Calculated properties

Task: estimate the RPBE result for diffusion of tellurium in bulk rhodium (remark: the same calculation in r2SCAN missed its lab check).
Answer: Q (formation + migration) 2.91 eV

Q: What does GGA-PBEsol give for Zn diffusion in bulk bcc Mo (remark: the same calculation in r2SCAN missed its lab check)?
A: The Q (formation + migration) is 4.18 eV.

Task: estimate the r²SCAN result for diffusion of N along the Σ11 (113)[1-10] symmetric tilt GB in fcc Ir (remark: this method missed its lab check).
Answer: activation energy for diffusion along [1-10] (including any defect formation energy) 1.25 eV, activation energy for diffusion along [33-2] (including any defect formation energy) 1.54 eV, activation energy in the easiest direction minus the bulk value -1.01 eV and minimum Q_gb plus segregation energy, relative to lattice diffusion -1.51 eV

Q: What does GGA-PBEsol give for Zn diffusion along the Σ3(111)[1-10] symmetric tilt GB in fcc Cu (remark: the same calculation in r2SCAN missed its lab check)?
A: The activation energy for diffusion along [1-10] (including any defect formation energy) is 1.99 eV, the activation energy for diffusion along [11-2] (including any defect formation energy) is 1.99 eV, the activation energy in the easiest direction minus the bulk value is -0.02 eV and the minimum Q_gb plus segregation energy, relative to lattice diffusion is -0.03 eV.

Q: What does r²SCAN give for Ga transport along the (11-21)/[1-100] symmetric tilt grain boundary in hexagonal close-packed Ru (remark: this method missed its lab check)?
A: The activation energy for diffusion along [1-100] (including any defect formation energy) is 3.15 eV, the activation energy for diffusion along [11-2-6] (including any defect formation energy) is 3.17 eV, the activation energy in the easiest direction minus the bulk value is -1.51 eV and the minimum Q_gb plus segregation energy, relative to lattice diffusion is -2.13 eV.